LDA run on YFe2Al10 (Cmcm), (100) surface, no spin finished: specific surface energy = 1.47 J/m2
r2SCAN run on MgMnTe2 (I-42d) finished: D_calc = 4.25 g/cc, energy relative to the most stable decomposition products = 12 meV/atom, energy of cohesion = 3.19 eV per atom
r2SCAN run on Cs3BAsP (Cc) finished: computed band gap E_g = 2.03 eV
r2SCAN run on TiMnSn4 (P6222) finished: middle principal plasma frequency normalised by the highest = 1, total solar absorptance of a smooth, flat surface = 37 %, visible light transmission (VLT) at 200 nm film thickness = 0.00 %, −ε′/ε″ (555 nm) = 0.07, reflectivity R(λ = 555 nm) = 55 %, difference in reflectivity between polarization directions at a wavelength of 555 nm = 4 points
r2SCAN run on beta-PtO2 (Pnnm) finished: net magnetic moment μ = 0.00 Bohr magnetons per atom
r2SCAN+rVV10 run on NaAs (P21/c), (10-1) surface finished: specific surface energy = 0.43 J/m2
r2SCAN run on Ti2VIn (Cmcm) finished: shear modulus G = 58 GPa, Young's modulus E = 146 GPa
r2SCAN run on Zn2SnGeAs4 (I-4) finished: D_calc = 5.40 g/cc, energy relative to the most stable decomposition products = 6 meV/atom, energy of cohesion = 2.93 eV per atom